Calculated properties

| Compound | Symmetry | Method | Result | expt. |
|---|---|---|---|---|
| barium oxide | P4/nmm | HSE06@PBE | computed smallest valence-to-conduction band gap at the same k-point 4.980 eV | BaO (NaCl type, Fm-3m): smallest direct gap = 3.98 eV (single crystal, 2 K, direct gap at X point) |
| SbAsF6 | Pm | PBE+D3(BJ) | hole conductivity effective mass (directional harmonic mean) 2.134 m_e | - |
| SnFe3 | Fm-3m | DFT-PBE | lowest optical phonon frequency at Γ (imaginary shown as negative) 167.3 1/cm | - |
| silver cobalt oxide | R-3m | DFT-HSE06 | computed smallest valence-to-conduction band gap at the same k-point 3.457 eV | - |